Calculated properties

Calculations on monoclinic AuRbKBr3F (Pm) with optB88-vdW yield a mean atomic volume of 29.5 Å^3/atom. With mBEEF, we obtain for cubic YLaMg4 (F-43m) an electronic density of states near the Fermi level (within about 0.2 eV) of 0.859 states/eV per atom. With LDA, we obtain for orthorhombic PdV5 (Cmmm) a mean atomic volume of 12.8 Å^3/atom. Calculations on cubic InB3N4 (P-43m) with r2SCAN yield an a-axis length of 4.012 Å, a ρ_calc of 5.228 g/cm^3, an average nearest-neighbor distance of 1.711 Å, a minimum first-shell distance around In of 1.969 Å and a d_max from In to its first coordination shell of 1.969 Å. With PBEsol, we obtain for K2Sr2AsP (P-4m2) (remark: without LO-TO splitting) a highest phonon wavenumber at q = 0 (without LO–TO splitting) of 196 cm^-1. Calculations on monoclinic SrSF6 (C2) with PBEsol (remark: doubtful) yield a me* of 2.70 m_e. With r2SCAN, we obtain for SnPb3Se3Te (R3m) a lowest zone-center optical phonon frequency (negative if imaginary) of 36.47 cm^-1. With HSE06, we obtain for tetragonal AuPd3 (I4/mmm) (biaxially strained by -2.25% in the (100) plane) a calculated bandgap of 0.00 eV. Calculations on cubic RhTiAs (F-43m) with HSE06 yield a calculated Eg (direct) of 2.382 eV. Calculations on orthorhombic GaBa2Si3 (Pmm2) with PBEsol yield a lowest zone-center optical phonon frequency (negative if imaginary) of -58.18 cm^-1. With vdW-DF-cx, we obtain for SnGe2C (R3m) a mean atomic volume of 19.7 Å^3/atom. With MACE-MPA-0 (machine-learned potential), we obtain for monoclinic Zn3Mg3S2Se4 (Cm) (uniaxial [010] strain of -1%) an elastic strain energy of 0.453 meV/atom and a uniaxial stress (tension positive) of -0.602 GPa. With PBEsol, we obtain for tetragonal TlCu2BSe4 (I-4) a G_VRH of 27.65 GPa, an aggregate Young's modulus Y (VRH) of 73.60 GPa, a largest normal-mode wavenumber at the simulation cell's Brillouin-zone center of 517.5 cm^-1, an energy relative to the composition-weighted average of CuBSe2 and CuTlSe2 in their I-42d forms of 36.45 meV/atom, a Poisson's ratio (Hill) of 0.331 and a polycrystalline P-wave velocity of 4.059 km s⁻¹. With r2SCAN, we obtain for triclinic In2Zn2Ag2Se3S3 (P1) a mean nearest-neighbour (NN) distance of selenium for a coordination number of 4 of 2.596 Å. With r2SCAN, we obtain for monoclinic LaRb3I6 (C2/m) an enthalpy of formation of -1.88 eV atom⁻¹. With PBEsol, we obtain for trigonal InFe5 (P-3m1) an elastic tensor component C13 of 88.23 GPa, an elastic tensor component C33 of 268.2 GPa, an elastic tensor component C44 of 65.09 GPa, a largest local spin magnetic moment μ_spin of 2.447 μB, a Poisson's ratio (Hill) of 0.323 and a polycrystalline P-wave velocity of 5.389 km s⁻¹.